{"formula": "Ac-Mg-Ni compound AcMgNi4", "sg": "F-43m, No. 216", "xc": "r2SCAN", "calculated band-gap energy [eV]": 0.00}
{"formula": "double perovskite K2NaAlH6", "xc": "r2SCAN", "density ρ [g cm⁻³]": 1.71, "energy above the convex hull of competing phases [meV/atom]": -31, "cohesive energy [eV atom⁻¹]": 2.38}
{"formula": "MgMnSi", "sg": "P4/nmm", "xc": "r2SCAN", "calculated band-gap energy [eV]": 0.00}
{"formula": "lithium metaphosphate", "sg": "P31, No. 144", "xc": "r²SCAN+rVV10", "total magnetic moment per atom [Bohr magnetons per atom]": 0.00}
{"formula": "cubic cesium hexabromostannate", "xc": "r²SCAN+rVV10", "total magnetic moment per atom [Bohr magnetons per atom]": 0.00}
{"formula": "SiNI", "sg": "Pca21, No. 29", "xc": "HSE06", "calculated band-gap energy [eV]": 3.56}
{"formula": "lithium metasilicate", "sg": "Cmc21, No. 36", "xc": "r2SCAN", "density ρ [g cm⁻³]": 2.55, "energy above the convex hull of competing phases [meV/atom]": -42, "cohesive energy [eV atom⁻¹]": 5.46, "experimental value": "density = 2.52 g/cm³"}
{"formula": "ZnTe, doped with 10^19.66 cm⁻³ P, grown at 1000 °C with anion share 0.22", "xc": "r²SCAN", "base-10 logarithm of the hole concentration per cm³": 19.66, "acceptor level EA [eV]": 0.0447, "log₁₀ solid solubility (cm⁻³)": 20.43, "chemical potential excess over saturation [eV]": -0.442}
{"formula": "Pb2CdO2Cl2", "sg": "C2/m, No. 12", "xc": "r²SCAN+rVV10", "density ρ [g cm⁻³]": 6.99, "energy above the convex hull of competing phases [meV/atom]": -33, "cohesive energy [eV atom⁻¹]": 3.70}
{"formula": "Ge2TeS3", "sg": "C2", "case": "(001) surface, another cut", "xc": "r²SCAN+rVV10", "remark": "perhaps lowered by a distortion", "E_surf [J m-2]": 0.56}
{"formula": "TaC-gated AlN/GaN under −2.4% strain with a 12 ML barrier and In incorporated in channel monolayer 3", "xc": "PBE", "remark": "planes in order from the GaN", "sheet carrier density ns [10¹²/cm²]": 21.8, "⟨ΦB⟩ [eV]": 2.13, "minimum buckling height of the nitride planes [Å]": 0.61, "electron gas depth [Å]": 5.96, "subband level spacing ΔE_sub [eV]": 1.17}
{"formula": "WSeBr", "sg": "F-43m, No. 216", "xc": "r2SCAN", "density ρ [g cm⁻³]": 8.48, "energy above the convex hull of competing phases [meV/atom]": 81, "cohesive energy [eV atom⁻¹]": 4.46}
{"formula": "2H Cu3Al martensite", "xc": "r2SCAN", "average volume per atom [Å³ per atom]": 12.0}
{"formula": "Hf-Mo-Tc compound HfMoTc2", "sg": "Fm-3m, No. 225", "case": "(3 3 1) facet", "xc": "r²SCAN+rVV10", "E_surf [J m-2]": 3.38}
{"formula": "NaMgAlF6", "sg": "Imma", "case": "ion: Na, by: vacancy", "xc": "the learned potential PET-MAD (on structures that it relaxed and DFT didn't)", "sodium vacancy migration energy Em (machine-learning interatomic potential) [eV]": 0.15, "Em(V_Na) for 3D percolation (MLIP) [eV]": 0.31}
{"formula": "CdZrMo2S6", "sg": "P63/m", "xc": "r2SCAN", "enthalpy of formation [eV atom⁻¹]": -1.08}